DFT results

compound  space group  case  method  remark  result
Bi₂Pt₃Se₂  I2₁3, no. 199  cell and coordinates from the r²SCAN meta-GGA  r2SCAN with spin–orbit coupling  -  ρ₀λ product (constant mean free path approximation) 38.6 ×10⁻¹⁶ Ω m²
ZrHfO₄  Pc, no. 7  point defect Mgᵢ, chemically ordered alloy, most stable configuration on the diffusion path  r2SCAN  a rival form or path lies close; not checked against measurements  lowest diagonal component of the elastic dipole tensor in its principal axes, for charge state +2 and a Fermi level at the valence band edge (positive if it swells the crystal) 13.1 eV; elastic dipole tensor, middle principal component, q = +2, EF at VBM, positive if the defect expands the lattice 16.2 eV; largest principal elastic dipole component, q = +2, Fermi level referenced to and set at the VBM (positive sign for lattice dilation) 31.8 eV
methylated amorphous SiO2 (a model of SiOCH), with 2.8 Si-CH3 and 1.4 OH per nm²  -  SiH2I2 adsorbed on a full inhibitor layer of (dimethylamino)trimethylsilane (bound by SiMe3(NMe2) + H* → SiC3H9* + C2H7N; 0.7 per nm²), 1.45 nm² cell  transition-state theory on ωB97M-V//r2SCAN+rVV10  not checked against measurements; one patch of a glass that a learned potential made; the slab may have a lower form; with estimated vibrations  log10(k_des/s⁻¹) for molecular desorption at 250 °C 12.1
gas-phase reaction InMe2(dmp) + H2O → InMe(OH)(dmp) + CH4  -  dmp: 3-dimethylaminopropyl  ωB97M(2)//PBE0-D3(BJ)  not checked against measurements; the barrier from the reactants' complex may be much higher  one-step barrier height in enthalpy at 298 K with respect to the free reactants 68.6 kJ/mol
the gas-phase reaction [ZnHBr]2 → 2 ZnHBr  -  -  CCSD(T)//PBE0-D3(BJ)  not checked against measurements  dissociation enthalpy ΔH at 298 K 75.3 kJ/mol
w-GaN:Er with Er at 4.17% of cation sites  -  zero stress, one Ga₄₆Er₂N₄₈ special quasirandom structure (SQS), single-domain  r2SCAN+rVV10  -  clamped-ion piezoelectric coefficient e33 -0.87 C/m2; internal-strain term of e33 1.76 C/m2; unrelaxed-ion elastic constant C33 446 GPa
product complex of the gas-phase reaction Hf(N(CH3)2)4 + Si(OH)(NH2)3 → Hf(OSi(NH2)3)(N(CH3)2)3 + HN(CH3)2  -  singlet; second reactant: a molecular model of a silanol on nitride; surface modeled: silicon nitride  ωB97X-D3(BJ)  -  separation of the hydrogen and nitrogen atoms between which the reaction forms a bond 1.02 Å; H-N MBO (bond formed on reaction) 0.94
charge-compensated Y/Ti co-doped polar orthorhombic HfO₂ (Pca2_1) with Y on 6.25% and Ti on 3.12% of cation sites and vacancies on 1.56% of O sites  -  zero external stress, one special quasi-random Hf₂₉Y₂TiO₆₃ cell, domain-wall-free switching with interchange of the spacer and polar layers  HSE06 on r2SCAN+rVV10 geometries  another path to the same state is lower  calculated Eg (at the transition state) 4.91 eV
AlNi  Pm-3m, no. 221  uniaxial tension along [111] superimposed on a constant hydrostatic pressure of 4 GPa, other stress components relaxed, stress and strain relative to the hydrostatic state  r2SCAN  not checked against measurements; in r2SCAN an instability sets in before the peak  ideal tensile strength (first maximum of the true stress) 28.5 GPa; critical engineering strain εc at peak tensile stress 25 %
β-Si₃N₄  P6₃/m, no. 176  point defect Nᵢ, charge 0, spin 1/2, about Cs symmetry, nucleus: Si with 4 N at 1.70 to 1.71 Å, 2.81 Å from the atom with the most spin  PBEsol on HSE06 geometries  the isotropic part lacks core polarization  isotropic hyperfine constant a(²⁹Si) 14.6 MHz; silicon-29 dipolar hyperfine coupling constant (A∥ − A_iso)/2 0.40 MHz
amorphous phase of In-Ga-Zn-O with 1:1:4 cation stoichiometry  -  Zn atom (bonded to 3 O; to 4 O without the defect; 1.94 Å from the defect) at an O vacancy (charge 0; the missing O was bonded to 4 Zn; nearest metals Zn at 1.7 Å, Zn at 1.9 Å, Zn at 1.9 Å, Zn at 3.0 Å and In at 3.4 Å)  r2SCAN  such values missed their lab check; a learned potential made the glass; the sign means little, as η is near 1  zinc-67 quadrupolar coupling C_Q 18.7 MHz; quadrupolar asymmetry parameter ηQ 0.97
Al-V co-doped m-HfO₂ (P21/c), 3.12 cat% Al and 3.12 cat% V  -  stress-free, Hf₃₀AlVO₆₄ SQS supercell, one configuration  r2SCAN+rVV10  -  average effective coordination number of O 3.3; average bond length of O 2.101 Å
Si vacancy near the SiO₂/Si₀.₇₅Ge₀.₂₅(110) interface (Si₀.₇₅Ge₀.₂₅ strained to Si)  -  distance into Si₀.₇₅Ge₀.₂₅ from interface 2: 4.5 Å, first coordination shell of 1 Ge and 3 Si  HSE06  one site in one model  spin-only total magnetic moment of the supercell, charge state -2 0.00 μB; shortest interatomic distance across the vacant site, Si-Ge, for charge state q = -2 2.64 Å
CrSi2-type NbGe₂  -  cell and coordinates from the r²SCAN meta-GGA  LAK + Boltzmann transport with a constant relaxation time  the same calculation in r2SCAN missed its lab check on Hall coefficients for a constant mean free path  initial slope dρ_H/dB of the ordinary Hall resistivity for B ∥ a at 295 K (negative if electron-like) 1.22 ×10⁻¹⁰ m³/C; low-field ordinary Hall coeff. (295 K, B ∥ c, n-type negative) 1.71 ×10⁻¹⁰ m³/C; orientation-averaged normal Hall coefficient at 295 K (low field, negative for n-type conduction) 1.38 ×10⁻¹⁰ m³/C
adsorbate-free Al(111)  -  Mo atom (in Cl3Mo; bonded to 3 Cl, and to 7 Al of the surface) of the adsorbed product of the step MoCl4* → MoCl3* + Cl* (earlier: MoCl5 dissociates at its bond to Cl), surface coverage 0.91 nm⁻²  r2SCAN ΔSCF on r2SCAN+rVV10 geometries  not checked against measurements; the product may have lower forms; less sure for a transition metal in a compound  Mo 3d5/2 chemical shift ΔEB referenced to Mo with 6 C neighbours in hexacarbonylmolybdenum vapour after adding the work function of the surface without the adsorbate -3.43 eV; initial-state part of the Mo 3d5/2 shift (relative to Mo bonded to 6 C in gaseous hexacarbonylmolybdenum, after adding the adsorbate-free surface's work function) -0.36 eV; final-state (screening) part of the Mo 3d5/2 shift (relative to Mo bonded to 6 C in gaseous hexacarbonylmolybdenum, after adding the adsorbate-free surface's work function) -3.07 eV
Al₇ScN₈  Cm, no. 8  point defect Znᵢ, alloy with ordered site occupancies  HSE06  a lower state may be missing; the host's gap may be too narrow; this method missed its lab check  (2+/0) charge transition level above the VBM 3.78 eV; (2+/0) charge transition level below the CBM 1.60 eV
the reaction SiCl3CH3* → CH3* + SiCl3* on Si-terminated C49-TiSi2(021) (axes a < c < b)  -  -  RPBE//rev-vdW-DF2  not checked against measurements  reaction energy with each species adsorbed separately -0.14 eV
second transition state in the aqueous cleavage of the Zr-O bond of Zr(OH)3-OSi(OH)3 (a cluster model of a silicate of Zr) by H3PO4  -  3 further explicit waters, etchant at 1 mol/L, a path on which the metal first binds the new group; at this point: 2 H transfers  B3LYP-D4/C-PCM  -  d(Zr–O) for the bond to the leaving group 2.238 Å; absolute value of the imaginary frequency 687 cm^-1
gas-phase ion-pair formation e⁻ + SiEt(OMe)2 → Si(OMe)2⁺ + C2H5⁻ + e⁻  -  -  r2SCAN-D4//ωB97X-D3(BJ)  not checked against measurements  thermodynamic threshold energy at 0 K 10.30 eV
aqueous cleavage of the Si-O bond of Si(CH3)3-OSiH3 (a cluster model of a low-k organosilicate) by HF with acetic acid  -  3 additional explicit water molecules, 1 M preassociated etchant, direct pathway without adduct formation  ωB97M-V/SMD//B3LYP-D4  this method missed its lab check  electronic energy ΔE of the prereaction complex referenced to the free reactants -30.6 kJ/mol; electronic energy of the transition state relative to the separated reactants (Si-F forms, Si-O breaks and 2 H transfers) 33.6 kJ/mol; product complex (PC) electronic energy relative to infinitely separated reactants -42.2 kJ/mol
a-Ta₂O₅ (4.7 OH/nm²)  -  tricarbonyl(trimethylenemethane)ruthenium adsorbed on a full inhibitor layer of ethanol (bound by EtOH + OH* → C2H5O* + H2O; 4.7 per nm²), less one molecule per cell,, 1.27 nm² supercell  r2SCAN+rVV10  one patch of a glass that a learned potential made; the slab has a lower form  minimum molecule–inhibitor H–H distance 2.16 Å; vertical position of the precursor's Ru atom relative to the topmost non-hydrogen atom of the unperturbed layer, positive above 1.4 Å; Bader charge of the adsorbate 0.00 e
bare TiN(100)  -  surface Ti atom (bonded to 5 N, and to O of the adsorbate; 0.1 Å above the adsorbate-free surface's top heavy atom; one of 2 alike) beside the adsorbed product of the step MoO2Cl* → MoO2* + Cl* (earlier: MoO2Cl2 dissociates at its bond to Cl), coverage 0.86 per nm²  r2SCAN ΔSCF on r2SCAN+rVV10 geometries  its lab check passed, but had no case like this; its calibration, in a metal, may not carry over; the product may have lower forms  Ti 2p3/2 binding energy (referenced to the Fermi level, calibrated to one measured line) 455.20 eV
rhombohedral NbLiO₃  R3c, no. 161  point defect Alᵢ  HSE06  the guest may have taken a host atom's site  nearest-neighbour distance dNN of Al (neighbour: O), charge +3 1.90 Å; nearest-neighbour distance dNN of Al (neighbour: O), charge +2 1.90 Å; nearest-neighbour distance dNN of Al (neighbour: O), charge +1 1.82 Å
amorphous phase of In-Ga-Zn-O with 10:1:1 cation stoichiometry  -  In atom (bonded to 6 O; 3.71 Å from the defect) at an O vacancy (charge +2; the missing O was bonded to 3 In; nearest metals In at 2.1 Å, In at 2.3 Å, In at 2.5 Å, In at 2.9 Å and In at 3.4 Å)  r2SCAN  not checked against measurements; a learned potential made the glass; without the cell's charged background, about 0.2 eV higher per unit of positive charge; with the core hole its sign may differ  In 1s BE shift (initial state only) vs. mean In BE of the defect-free film -0.21 eV; initial-state chemical shift of the In 1s XPS binding energy from the same atom's defect-free value 0.15 eV
first transition state in the aqueous cleavage of the B-O bond of B(OH)F-OSi(OH)3 (a cluster model of borosilicate glass) by water  -  3 further explicit waters, in pure water, associative path; at this point: B-O forms  B3LYP-D4/C-PCM  -  d(B–O) for the bond to the leaving group 1.378 Å; absolute value of the imaginary frequency 131 cm^-1; internuclear distance of the nascent B–O bond 2.162 Å; angle of the bond being formed to the leaving-group bond 99 deg
isolated neutral He–Ru atom pair  -  vs. Ecm, classical scattering on the repulsive part of V(r), lowest state found  scalar-relativistic r2SCAN  not checked against measurements  momentum-transport cross section for collisions at 100 eV 1.53 Å²; momentum-transport cross section for collisions at 300 eV 0.795 Å²; momentum-transport cross section for collisions at 1000 eV 0.331 Å²; momentum-transport cross section for collisions at 3000 eV 0.117 Å²
aqueous-phase [Ru(H₂PO₄)(H₂O)₅]+  -  octahedral, singlet, ligand bound by 1 phosphoryl O, protonated at phosphoryl O ×2; ligand, in any protonation state: phosphate  B3LYP-D4/C-PCM with 12 explicit outer waters  -  average distance from ruthenium to the bound phosphoryl oxygen 2.139 Å; Ru–water bond distance (avg.) 2.154 Å; H-bond count with outer waters (solute as donor) 9; number of hydrogen bonds accepted from outer-sphere water molecules 8
isolated neutral Be–Hf atom pair  -  lowest state identified, spin-unrestricted SCF  scalar-relativistic r2SCAN  -  ⟨S**2⟩ at r = 0.15 Å 6.00; ⟨S**2⟩ at r = 0.2 Å 6.00; ⟨S**2⟩ at r = 0.25 Å 6.00; ⟨S**2⟩ at r = 0.3 Å 2.00; ⟨S**2⟩ at r = 0.35 Å 0.00; ⟨S**2⟩ at r = 0.4 Å 0.00
a-HfO₂ (6.7 OH/nm²)  -  bis(ethylcyclopentadienyl)ruthenium adsorbed on a full inhibitor layer of ethanol (bound by EtOH + OH* → C2H5O* + H2O; 5.9 per nm²), 1.19 nm² supercell  rev-vdW-DF2//r2SCAN+rVV10  not checked against measurements; one patch of a glass that a learned potential made  molecular ΔE_ads (negative for binding) -0.71 eV
monoclinic (P21/c) ZrO2 with S on 3.12% of the anion sites  -  σ = 0, Zr₃₂O₆₂S₂ supercell  HSE06  not checked against measurements  tr(ε∞)/3 4.75
zinc blende Al0.67Sc0.33N with Hf on 6.25% of the cation sites and compensating vacancies on 2.08% of the cation sites  -  stress-free, one quasi-random Al28Sc16Hf3N48 cell  r2SCAN  not checked against measurements  total energy difference with respect to the wurtzite phase 140.4 meV per formula unit
model structure 3 for the SiO₂-on-Si(001) system  -  Si atom (bonded to 1 F at 1.58 Å and 3 O at 1.60 to 1.62 Å; bonded to the added F; 3.8 Å into the amorphous SiO2 from the interface) at an O dangling bond (backed by one Si) with F in place of the O (charge 0; 5.4 Å into the amorphous SiO2 from the interface) in a stack  HSE06  one small model of the interface  ground-state IAO charge of Si 1.92 e